DFT results

interstitial O near the amorphous-SiO2-on-amorphous-InGaZnO4 interface (model 2), 4.0 Å into the amorphous InGaZnO4 from interface 2, bonded to 2 In + 1 Zn at charge +1, bonded to 2 In + 1 Zn at charge -2 by HSE (remark: one site in one model; a metastable level; the glass itself may hold the carrier; the defect moves or rebonds away from this site; not converged with the cell's size; its depth differs with its charge; this method missed its lab check; includes rebonding) => offset ΔQ of the potential energy minima in the configuration coordinate diagram, 0/-1 21.8 amu^½ Å
hydroxylated α-Al2O3(0001) termination with 15.3 μ-OH/nm², C atom (in C4H13AlNO; bonded to 3 H and C) of the adsorbed product of the step O-AlH2(NEtMe2)* + H2O → O-AlH(OH)(NEtMe2)* + H2 (earlier: AlH3(NEtMe2) binds at O-H and loses H as H2), coverage 0.73 per nm² by HSE06 ΔSCF on r2SCAN+rVV10 geometries (remark: not checked against measurements; the product may have lower forms) => core-level C 1s binding-energy shift (relative to C bonded to 3 H and C in gaseous AlH3(NEtMe2)) -1.84 eV
Ti3SiC2 (space group P63/mmc), Nb on Si's site by PBEsol on r2SCAN geometries (remark: not checked against measurements) => solution energy of Nb relative to bulk Nb and bulk Si 1.85 eV
m-phase ZrO2 (P21/c) containing lanthanum at 12.5% and tungsten at 6.25% of all cations, stress-free, one quasi-random Zr26La4W2O64 cell by r2SCAN+rVV10 (remark: the monoclinic phase is strongly distorted) => Bader charge of La (average) 2.16 e, Bader charge of Zr (average) 2.68 e, Bader charge of W (average) 3.16 e, Bader charge of O (average) -1.32 e